DFT results

compound; space group; system; theory; remark; substitution energy E_sub [eV]
trigonal Pd2In3 intermetallic; #164; rhenium substituting for palladium, on 1 of 12 sublattice sites; r2SCAN meta-GGA; doubtful; 2.78
trigonal GaAl5P6 (gallium aluminum phosphide); #157; germanium substituting for phosphorus (site 2 of 3), on 1 of 18 sublattice sites; DFT-LDA; doubtful: it includes the strain energy of another functional's geometry; 2.37
orthorhombic BaO6Cl2; #43; sulfur substituting for oxygen (site 2 of 3), on 1 of 24 sublattice sites; DFT (PBEsol); doubtful: the cell isn't fully relaxed; 2.46
Au5Ag; P4/mmm; Cu substituting for Ag, 1 in 4; r2SCAN+rVV10; -; 0.27
tetragonal Ni4GeSi; #99; platinum substituting for nickel (12-fold site), on 1 of 16 sublattice sites; HSE06 hybrid DFT; -; 0.10
monoclinic CaYAgS3 (calcium yttrium silver sulfide); #12; tellurium substituting for sulfur (next to 4 Ag and 2 Y), on 1 of 18 sublattice sites; PET-OMat-S+D3(BJ) (machine-learned potential); -; 1.25
monoclinic HfSTe; #11; nitrogen substituting for sulfur, on 1 of 8 sublattice sites; DFT-LDA; doubtful: it includes the strain energy of another functional's geometry; 0.07
monoclinic PoSbI; #12; tin substituting for antimony, on 1 of 12 sublattice sites; PET-MAD-S 1.6 (machine-learned potential); doubtful: it includes the strain energy of another functional's geometry; 0.21